Computed values

## NbI2Cl3 in C2221
r²SCAN+rVV10 results
magnetic moment: 0.0 μB per atom